First-principles data

Formula; Space group; Case; Theory; Remark; Computed energy band gap [eV]; expt.
monoclinic BaMgF2Br2; Cm, no. 8; lattice fixed to that of BaMgF2Cl2; DFT (PBE); -; 4.15; -
CsCl-type CuZr; -; +3% biaxial strain in (111), no Poisson relaxation; DFT (PBE); -; 0.00; -
Sn4S4Te3Se; -; 2D slab; HSE06 hybrid DFT; -; 0.00; -
tetragonal Rb2HgF4; I4/mmm, no. 139; P = 2 GPa; revPBE+D3; -; 2.02; -
tetragonal lutetium tantalate (LuTaO4); P-4m2, no. 115; -; GW (G0W0@PBE); doubtful: the result may have an error that comes from the set-up or the analysis; 2.18; -
trigonal Ge3Si5; P3m1, no. 156; -; PBE0; doubtful: the step to a band edge, which was taken from another method's bands, may not hold here; 1.43; -
monoclinic Ga4HfGeSi2O14; Cm, no. 8; -; rSCAN; -; 3.57; -
rhombohedral SnMgSe2; R-3m, no. 166; -; MS2; -; 0.45; -
ZrPtSe4; P2/m; at 3 GPa; PBE0; -; 0.00; -
trigonal Pb3SiC2; P3m1, no. 156; P = 0.5 GPa; SCAN; -; 0.00; -
monoclinic zinc tantalate (ZnTa2O6); C2/m, no. 12; P = 20 GPa; PBE0@PBE; -; 6.15; ZnTa2O6 (Pbcn) at ambient pressure: band gap 4.36 eV
rhombohedral LaTaP2Cl2; R-3m, no. 166; P = 6 GPa; LDA (VWN); -; 0.00; -